DFT results

Within DFT (PBE), Zn6AuNi5 in No. 47 (+2% biaxial strain in the (100) plane) is found to have a near-Fermi-level density of states (DOS, window half-width ≈ 0.4 eV) of 0.398 states/eV per atom, an E_strain of 3.849 meV/atom and an average of the two in-plane principal stresses (tension taken as positive) of 1.922 GPa.
Within DFT (r2SCAN), Sn3SiO8 in C2/m is found to have a harmonic mean of the directional hole effective masses of 1.502 m₀.
Within DFT (PBEsol), Bi2NbTaO10 in No. 6 (on the lattice of TaNbV2O10) is found to have a calculated energy gap of 0.63 eV.
Mg4MnO5 in R-3m (-1.6% uniaxial strain along [0001]) was studied in DFT (PBE), where its maximum local spin moment equals 4.432 μB, its E_strain equals 2.439 meV/atom and its uniaxial stress σ (positive in tension) equals -4.655 GPa.
BiAuTe2 in No. 156 was studied in PET-OMat-S (machine-learned potential) (remark: without LO-TO splitting), where its highest Γ-point phonon frequency equals 124 cm⁻¹.
Within SevenNet-0+D3(BJ) (machine-learned potential), HfZrTi2O8 in Cmm2 is found to have a formation enthalpy of -3.28 eV/atom.
Sn2AlAuO6 in No. 25 (at 5 GPa) was studied in DFT (PBE) (remark: doubtful), where its near-Fermi-level density of states (DOS, window half-width ≈ 0.2 eV) equals 0.177 states/eV per atom.
Within HSE06@PBE, ZnMg5O6 in No. 10 (-1.2% uniaxial strain along [001]) is found to have a calculated energy gap of 5.33 eV.
InGa2AlSe4 in P3m1 (-1% biaxial strain in the (0001) plane) was studied in DFT (LDA) (remark: doubtful), where its electron effective mass equals 0.44 m₀.
Within DFT (r2SCAN), WHfO5 in No. 51 (at 10 GPa) (remark: without LO-TO splitting) is found to have a highest Γ-point phonon frequency of 1041 cm⁻¹.
Zr2CO in No. 227 was studied in RPBE (remark: doubtful: it includes the strain energy of another functional's geometry), where its relative energy vs. R-3m ordering equals -3.511 meV/atom.
BiSbTe3 in R3m was studied in DFT (PBEsol) (remark: doubtful: the gap is so narrow that the bands may be crossed or inverted), where its calculated energy gap equals 0.06 eV.
Within vdW-DF, CdI2-type SnSe2 (+2% biaxial strain in the (0001) plane, other dimensions held) (remark: without LO-TO splitting) is found to have a highest Γ-point phonon frequency of 213 cm⁻¹.
Within PET-OMAD-S (machine-learned potential), Na3PS2Se2 in No. 42 is found to have an atomic volume of 22.4 Å³/atom.
Within DFT (PBE), Hg2SeTe in R3m (remark: doubtful) is found to have a Hill-averaged shear modulus GH of 12.32 GPa, a VRH Young's modulus of 33.32 GPa, a C11 of 57.58 GPa, a C12 of 29.16 GPa, a C13 of 24.96 GPa and a C33 of 64.36 GPa.
Pd4GeSi3 in Pm was studied in DFT (PBE), where its crystal density equals 7.832 g/cm^3, its mean nearest-neighbour (NN) spacing equals 2.467 Å, its lattice constant a equals 5.668 Å, its b-axis length equals 3.496 Å, its unit-cell edge length c equals 6.233 Å and its lattice angle β of the conventional cell equals 90.00 deg.